Simulation summary

1. Ca$_{3}$PdCu (P2$_{1}$/m): PBEsol minimum optical phonon frequency ω$_{min}$ at the Γ point (imaginary modes negative) 60.04 cm-1
2. Ir$_{2}$Pt$_{2}$Ni$_{3}$ (C2/m): PBEsol magnetic moment 0.2 μ_B/atom
3. MoReSn$_{2}$S$_{8}$ (P1), substitutional In on the Sn site (site 1 of 2), 1 out of 6: optB88-vdW (remark: doubtful: it includes the strain energy of another functional's geometry) substitution energy -0.2 eV
4. (110)-oriented SrZrPt$_{2}$ surface (P4/mmm), film 4.8 angstroms in thickness: r²SCAN+SOC average DOS within approximately ±0.2 eV of the Fermi level 0.636 states/eV per atom
5. Heusler TiCu$_{2}$Al, substitutional Ag on the Al site, 1 out of 8: HSE06 substitution energy 1.1 eV
6. Heusler ScPd2Sn (Fm-3m), (110) surface, 4.6 Å film: PET-OMat-S (machine-learned potential) surface energy 1.0 J/m2
7. Cd3HgSe3S (Amm2): PBEsol isotropic shear modulus μ (Hill approximation) 15.22 GPa, polycrystalline Young's modulus (Hill) 41.74 GPa, ω$_{max}$(Γ) of the simulation cell 259.2 cm-1, mixing energy relative to Cd$_{3}$HgS$_{4}$ and Cd$_{3}$HgSe$_{4}$ in the Amm2 structure 8.999 meV/atom, Poisson's ratio ν$_{H}$ in the Hill approximation 0.371, isotropic aggregate V$_{P}$ 3.495 km/s
8. Na5GaGe2 (P21/m), (001) surface, 8.1 Å film: HSE06 valence band maximum below the vacuum level 2.8 eV
9. Cd5Zn2S7 (Cm), neutral S vacancy (site 4 of 7), 28-atom cell, from the pure elements: PET-OMat-S+D3(BJ) (machine-learned potential) defect formation enthalpy ΔH$_{f}$ 2.6 eV
10. (100)-oriented CaCo$_{2}$P$_{2}$ surface (P4/nmm), film 3.8 angstroms in thickness: r2SCAN (remark: doubtful) surface energy 1.1 J/m2
11. KBaSb (P63/mmc), (11-20) surface, 8.9 Å film: PET-OMAD-S (machine-learned potential) surface energy 0.4 J/m2
12. (101)-oriented Sc$_{3}$ZnAl$_{2}$ surface (P4/mmm), film 12.5 angstroms in thickness: PBEsol average DOS within approximately ±0.2 eV of the Fermi level 0.856 states/eV per atom
13. La$_{4}$Pt$_{3}$Zn (Pmm2), substitutional Hg on the Zn site, 1 out of 4: PBEsol substitution energy -0.4 eV
14. germania (Pnma): TASK theoretical energy band gap 4.9 eV [measured: GeO2 (amorphous): optical gap 5.6 eV (absorption edge, fused glass)]
15. (11$\bar{2}$0)-oriented BaMnWO$_{6}$ surface (P312), film 5.1 angstroms in thickness: LDA+U (remark: doubtful: it includes the strain energy of another functional's geometry) surface energy 0.9 J/m2
16. Sc2PdAu (P4/mmm): r²SCAN+SOC heat of formation -0.9 eV per atom
17. chalcopyrite zinc tin arsenide, substitutional Mn on the Zn site, 1 out of 8: PBEsol total spin magnetic moment of the cell 4.926 μ_B, maximum site-projected spin moment 3.921 μ_B
18. HfPd$_{3}$Te$_{7}$Se (P3m1), substitutional Br on the Te site (site 2 of 7), 1 out of 21: r²SCAN+rVV10 substitution energy -0.6 eV
19. ErAgW$_{2}$O$_{8}$ (C2/m), neutral O-site vacancy (site 1 of 5), 24-atom supercell: r²SCAN0 theoretical HOMO-LUMO energy gap ΔE$_{HL}$ 2.982 eV, total spin magnetic moment of the cell 6 μ_B, maximum site-projected spin moment 2.983 μ_B
20. RuAl2 (I4/mmm), (001) surface, 8.4 Å film: AM05 E$_{vac}$ − E$_{F}$ 2.8 eV
21. Ag$_{2}$Cu$_{5}$ (R$\bar{3}$m): PBEsol elastic constant C$_{33}$ 238.5 GPa, elastic constant C$_{44}$ 39.51 GPa, Poisson's ratio ν$_{H}$ in the Hill approximation 0.359, isotropic aggregate V$_{P}$ 4.631 km/s, polycrystalline transverse sound velocity 2.174 km/s, Debye temperature from elastic constants 309.5 K
22. NbAl$_{5}$ (C2/c), substitutional Zr on the Nb site, 1 out of 6: r2SCAN average DOS within approximately ±0.4 eV of the Fermi level 0.353 states/eV per atom
23. CsTlI4 (#14), Cl on the I site (3-fold site), 1/16 substitution: r²SCAN+D3(BJ)-ATM substitution energy -0.4 eV
24. ordered Ga$_{0.2}$Al$_{0.8}$Sb (I$\bar{4}$), neutral interstitial Cu atom, 30-atom supercell: PBEsol maximum host-atom displacement Δr$_{max}$ 0.023 Å